{"formula": "RuIrGa₂", "sg": "P4/mmm", "xc": "LDA", "crystal density [g/cm3]": 13.55, "avg. NN distance r_NN [angstrom]": 2.569, "a-axis length [angstrom]": 2.977, "lattice parameter c [angstrom]": 5.983, "avg. NN distance at the Ir site (14 neighbors) [angstrom]": 2.769}
{"formula": "cubic PbZrO3", "sg": "Pm-3m", "xc": "GGA-PBEsol", "ν_H": 0.291, "longitudinal wave speed c_L in a polycrystal [km/s]": 5.873, "polycrystalline transverse sound velocity [km/s]": 3.188, "Debye temperature derived from elastic moduli [K]": 437.3}
{"formula": "spinel tricobalt tetrasulfide", "case": "-2% biaxial strain in the (001) plane", "observed": "unstrained Co3S4 (spinel, Fd-3m): density 4.87 g/cm³ (X-ray density)", "xc": "GGA-PBE", "crystal density [g/cm3]": 5.167, "avg. NN distance r_NN [angstrom]": 2.147, "shortest center-to-vertex distance in the S coordination polyhedron [angstrom]": 2.112, "d_max from S to its first coordination shell [angstrom]": 2.257, "lattice strain perpendicular to the (001) planes [%]": 1.914}
{"formula": "Pb3NiTe4", "sg": "R3m", "xc": "LDA", "mean atomic volume [Å^3/atom]": 29.1}
{"formula": "HfTi₂V₂N₅", "sg": "R3m", "case": "-0.8% biaxial strain in the (0001) plane", "xc": "SevenNet-l3i5 (machine-learned potential)", "strain energy [meV atom⁻¹]": 1.745, "half-trace of the in-plane stress tensor (compression negative) [GPa]": -3.574}
{"formula": "cadmium pyrophosphate", "sg": "C2/m", "xc": "PET-MAD-S 1.6 (machine-learned potential)", "bulk elastic modulus [GPa]": 118}
{"formula": "ScCu₂InO₄", "sg": "P3̄m1", "xc": "AM05", "theoretical energy gap [eV]": 0.72}
{"formula": "ordered Ge₀.₁₈₇₅Si₀.₈₁₂₅", "sg": "Pm", "case": "-0.75% biaxial strain in the (001) plane", "xc": "PBE0@PBE", "remark": "doubtful: the k-points may have missed a band edge, or a crossing of bands", "theoretical energy gap [eV]": 1.75}
{"formula": "Au3Sn3Si", "sg": "Cm", "xc": "r²SCAN", "remark": "doubtful: the result may have an error that comes from the set-up or the analysis", "conventional unit-cell parameter β [°]": 94.46}
{"formula": "CaBeO₄", "sg": "P2₁/c", "xc": "LDA", "theoretical energy gap [eV]": 2.19}
{"formula": "Li4ZrO4", "sg": "Cmcm", "xc": "PBE0@PBE", "theoretical direct band gap [eV]": 7.134}
{"formula": "O3-NaCoO2", "sg": "R-3m", "xc": "LDA", "theoretical direct band gap [eV]": 0.794}
{"formula": "LaCr₂BO₆", "sg": "R32", "xc": "PBE+U", "remark": "not the ground state; doubtful", "electron effective mass m* [m0]": 2.61}
{"formula": "Ni₂InSb", "sg": "P2₁", "case": "at 16 GPa", "xc": "MACE-MPA-0 (machine-learned potential)", "mean atomic volume [Å^3/atom]": 14.9}
{"formula": "MnSe", "sg": "P63/mmc", "xc": "GGA-PBEsol", "remark": "not the ground state", "net magnetic moment μ [Bohr magnetons per atom]": 1.99}
{"formula": "Si₈C₇Ge", "sg": "P3m1", "case": "at 2 GPa", "xc": "r²SCAN", "electronic density of states near the Fermi level (within about 0.4 eV) [states/eV per atom]": 0.095}